MoSn2S2Se4 (P3m1) (at 3 GPa) was studied in DFT-LDA, where its average DOS within approximately ±0.2 eV of the Fermi level equals 0.188 states/eV per atom.

MnGa2Al6 (P-62m) (-1% uniaxial strain along [0001]) was studied in BLYP, where its average DOS within approximately ±0.2 eV of the Fermi level equals 0.302 states/eV per atom.

AuSnBi (R-3m) was studied in HSE, where its average DOS within approximately ±0.2 eV of the Fermi level equals 0.382 states/eV per atom.

Within vdW-DF-C09, CaBe2Ge2-type Ir2Si2Y (+2.4% uniaxial deformation along [001]) is found to have an average DOS within approximately ±0.2 eV of the Fermi level of 0.541 states/eV per atom.

tetragonal Al5PdY (P4/mmm) (-1% uniaxial deformation along [100]) was studied in r²SCAN+D3(BJ)-ATM, where its average DOS within approximately ±0.2 eV of the Fermi level equals 0.284 states/eV per atom, its energy relative to the unstrained structure equals 1.103 meV/atom and its uniaxial stress (tension positive) equals -2.001 GPa.

tetragonal CdTi8 (I4/mmm) was studied in r²SCAN (remark: doubtful: the average over energy may be far from the value at the Fermi level itself, and can even change the other way), where its average DOS within approximately ±0.2 eV of the Fermi level equals 1.178 states/eV per atom.

ThSi2-type Si2Y (I41/amd) was studied in HSE, where its average DOS within approximately ±0.2 eV of the Fermi level equals 0.270 states/eV per atom.

Within WC, tetragonal AgAl5CuPt (P4mm) (+0.75% uniaxial deformation along [001]) is found to have an average DOS within approximately ±0.2 eV of the Fermi level of 0.292 states/eV per atom.

Within GGA-PBEsol, tetragonal Cu8Ge (I4/mmm) is found to have an average DOS within approximately ±0.2 eV of the Fermi level of 0.268 states/eV per atom.

Within HSEsol, tetragonal AlRh4Sc2Tl (P4/mmm) is found to have an average DOS within approximately ±0.2 eV of the Fermi level of 0.121 states/eV per atom, a polycrystalline shear modulus in the Voigt-Reuss-Hill approximation of 95.25 GPa, a VRH-averaged elastic modulus E of 243.9 GPa, a stiffness matrix element C11 of 310.8 GPa, a stiffness matrix element C12 of 105.6 GPa and a stiffness matrix element C13 of 136.5 GPa.

cubic Co2ErZr (Fm-3m) was studied in r²SCAN-L, where its average DOS within approximately ±0.2 eV of the Fermi level equals 0.456 states/eV per atom, its average electron speed at the Fermi level equals 4.576 10⁵ m/s, its spin polarisation near the Fermi level equals 34.09 % and its largest local spin magnetic moment μ_spin equals 2.671 μB.

orthorhombic N2NbV (Pmm2) (under uniaxial strain of +1.5% in the [010] direction, other dimensions fixed) was studied in GGA-PBEsol, where its average DOS within approximately ±0.2 eV of the Fermi level equals 0.141 states/eV per atom, its energy relative to the unstrained structure equals 3.874 meV/atom and its uniaxial stress (tension positive) equals 8.877 GPa.